{"compound": "cubic copper (Cu)", "space_group": "Fm-3m", "system": "cleavage through a sheet of Y on Cu sites in the (111) plane, 4.52 Y per nm² or 1 per 4 primitive cells of the plane, neutral cell, cut between atomic planes 2.06 Å apart", "method": "r2SCAN+rVV10 on r2SCAN geometries", "remark": "not checked against measurements", "relaxed work of separation W_sep (both surfaces combined) [J/m²]": 2.07}